r2SCAN gives Ir2Al2Si in P-3m1 a plasma frequency of 5.86 eV, a root-mean-square Fermi velocity of 7.59 ×10⁵ m/s, a ρ_0 × λ of 11.3 ×10⁻¹⁶ Ω m², a minimum plasma frequency of 4.43 eV, a maximum plasma frequency of 6.46 eV and a best-axis ρλ of 9.39 ×10⁻¹⁶ Ω m².